DFT results

## low-density amorphous InGaZnO4 (5.24 g/cm³), O atom (bonded to 1 In, 1 Ga and 1 Zn; 2.95 Å from the defect) at an O vacancy (charge +2; the missing O was bonded to 2 Ga and 2 Zn; nearest metals Zn at 1.8 Å, Zn at 2.5 Å, Ga at 2.5 Å, Ga at 2.6 Å and Zn at 3.5 Å)
LAK on r2SCAN geometries results
remark: such values missed their lab check; a learned potential made the glass; includes a lasting rearrangement of the glass
quadrupole coupling C_Q of ¹⁷O: 4.19 MHz